Computed values

RPBE//r2SCAN+rVV10 run on fluorinated (-111)-oriented slab of monoclinic HfO2 with 18.3 × 10¹⁴ fluorine atoms per cm², reaction Hf* + TMEDA(g) → Hf(TMEDA)* (TMEDA = tetramethylethylenediamine) at a top Hf atom (originally bonded to 6 F; already out on the surface, 6.3 Å from its lattice site), reconstructed surface, 1.31 nm² cell (remark: not checked against measurements; the surface has many rebuilt forms, and lower ones may exist; the surface is metastable, as it has a lower form) finished: reaction energy of ligand uptake = -0.34 eV
rev-vdW-DF2//r2SCAN+rVV10 run on GaN (0001) slab carrying 0.75 F per top Ga, reaction Ga(NMe2)* + F* + Ga(NMe2)3(g) → Ga(NMe2)2* + GaF(NMe2)2(g) at a top Ga atom (originally bonded to 3 N and 3 F), 1.40 nm² surface cell (remark: not checked against measurements; a state may be metastable; the polar slab has an unscreened field) finished: reaction energy of ligand uptake = -0.34 eV
HSE06-D3(BJ)//r2SCAN+rVV10 run on HfF4(100) plus one HfF4 unit, reaction HfBr3* + F* + HBr(g) → HfBr4* + HF(g) at the added Hf atom (originally bonded to 6 F), 1.52 nm² surface cell (remark: not checked against measurements; a state may be metastable) finished: reaction energy of ligand uptake = 0.32 eV
HSE06-D3(BJ)//r2SCAN+rVV10 run on β-ZrF4(100) with one extra ZrF4 unit, reaction Zr* + F* + SiH4(g) → ZrH* + SiH3F(g) at the added Zr atom (originally bonded to 6 F), 1.54 nm² surface cell (remark: not checked against measurements) finished: reaction energy of ligand uptake = 1.03 eV
r2SCAN+rVV10 run on F-terminated α-Al2O3(0001) (15.3 F/nm²), reaction Al(OiPr)2* + F* + iPrOH(g) → Al(OiPr)3* + HF(g) at a top Al atom (originally bonded to 3 O and 3 F), 1.37 nm² surface cell (remark: not checked against measurements; a state may be metastable) finished: reaction energy of ligand uptake = 1.55 eV